First-principles data

At the GGA-PBE level, MgNiFe₄O₈ (space group R3m, No. 160) (remark: doubtful) shows an average DOS within approximately ±0.4 eV of the Fermi level of 0.456 states/eV per atom. At the LDA level, Ge2As2Te5 (space group P-3m1) (P-3m1 order with 0% unlike pairs) shows an average DOS within approximately ±0.4 eV of the Fermi level of 0.415 states/eV per atom. At the GGA-PBEsol level, Bi2Se (space group P-3m1) (-2.4% biaxial strain in the (10-10) plane) (remark: doubtful) shows an average DOS within approximately ±0.4 eV of the Fermi level of 0.419 states/eV per atom. At the GGA-PBE level, Fe$_{2}$IrPd (space group P4/mmm) (+0.8% biaxial strain in the (001) plane) (remark: doubtful: the average over energy may be far from the value at the Fermi level itself, and can even change the other way) shows an average DOS within approximately ±0.4 eV of the Fermi level of 0.810 states/eV per atom. According to GGA-PBE, In$_{6}$GaTe$_{6}$Se (space group R3m) has an average DOS within approximately ±0.4 eV of the Fermi level of 0.399 states/eV per atom. According to optB88-vdW, CsFe$_{2}$SiAs (space group I4mm) (spins ferromagnetic) has an average DOS within approximately ±0.4 eV of the Fermi level of 0.805 states/eV per atom, a spin polarization ratio near the Fermi energy of -63.67 % and a largest local spin magnetic moment μ$_{spin}$ of 1.324 μB. According to r²SCAN, HfZrNb2O8 (space group C222) (remark: doubtful) has an average DOS within approximately ±0.4 eV of the Fermi level of 0.508 states/eV per atom. According to r²SCAN, PbSi$_{2}$C$_{2}$Sn (space group P3m1) has an average DOS within approximately ±0.4 eV of the Fermi level of 0.224 states/eV per atom. According to GGA-PBE, FeCo$_{6}$Ni$_{5}$ (space group P3m1) has an average DOS within approximately ±0.4 eV of the Fermi level of 1.052 states/eV per atom, a spin polarization ratio near the Fermi energy of -60.34 % and a largest local spin magnetic moment μ$_{spin}$ of 2.497 μB. According to r2SCAN+rVV10, ordered HfSe$_{1.5}$Te$_{0.5}$ (space group P-3m1) (P-3m1 order with 25% unlike pairs) has an average DOS within approximately ±0.4 eV of the Fermi level of 0.141 states/eV per atom. At the GGA-PBEsol level, ordered Ta$_{0.5}$Nb$_{0.5}$ZrO$_{4}$ (space group P-4m2) (at 2.5 GPa) (remark: doubtful) shows an average DOS within approximately ±0.4 eV of the Fermi level of 0.523 states/eV per atom. At the optB88-vdW level, Co$_{4}$NiSi$_{10}$ (space group C2/m) (-0.8% uniaxial strain along [001]) shows an average DOS within approximately ±0.4 eV of the Fermi level of 0.289 states/eV per atom. At the TPSS level, Nb$_{2}$MoRu$_{9}$ (space group P4/mmm) shows an average DOS within approximately ±0.4 eV of the Fermi level of 1.030 states/eV per atom. According to revPBE, Ni$_{7}$Si$_{4}$ (space group P-6m2) (+3% biaxial strain in the (0001) plane) has an average DOS within approximately ±0.4 eV of the Fermi level of 0.521 states/eV per atom. At the LDA level, PdNi$_{5}$Al$_{6}$ (space group C2/m) (+1.5% biaxial strain in the (010) plane) shows an average DOS within approximately ±0.4 eV of the Fermi level of 0.409 states/eV per atom. According to LDA, NbPt2Si3 (space group Pmc21) has an average DOS within approximately ±0.4 eV of the Fermi level of 0.303 states/eV per atom. At the AM05 level, Ba2YCu3O8 (space group P4/mmm) (at 8 GPa) shows an average DOS within approximately ±0.4 eV of the Fermi level of 0.480 states/eV per atom. At the GGA-PBEsol level, Fe$_{2}$CoPd (space group Amm2) shows an average DOS within approximately ±0.4 eV of the Fermi level of 0.923 states/eV per atom, a spin polarization ratio near the Fermi energy of -65.48 % and a largest local spin magnetic moment μ$_{spin}$ of 2.887 μB. At the GGA-PBEsol level, ordered W$_{0.75}$Mo$_{0.25}$Ge$_{0.25}$Si$_{1.75}$ (space group Cm) shows an average DOS within approximately ±0.4 eV of the Fermi level of 0.142 states/eV per atom. According to r²SCAN, Nb$_{4}$AlTe$_{8}$ (space group F-43m) (remark: doubtful) has an average DOS within approximately ±0.4 eV of the Fermi level of 0.509 states/eV per atom. At the GGA-PBE level, HfGeSi (space group P2) (at 8 GPa) (remark: doubtful) shows an average DOS within approximately ±0.4 eV of the Fermi level of 0.309 states/eV per atom. At the GGA-PBEsol level, Nb$_{2}$Se$_{5}$ (space group Pbam) (at 2 GPa) shows an average DOS within approximately ±0.4 eV of the Fermi level of 0.270 states/eV per atom and an enthalpy relative to the I4/mmm phase of -328.0 meV per atom. At the r2SCAN+D3(BJ) level, VTe$_{4}$ (space group C2/c) shows an average DOS within approximately ±0.4 eV of the Fermi level of 0.427 states/eV per atom. At the WC level, Nb$_{3}$V$_{3}$S$_{8}$ (space group Pm) (+2.4% biaxial strain in the (100) plane) shows an average DOS within approximately ±0.4 eV of the Fermi level of 0.513 states/eV per atom.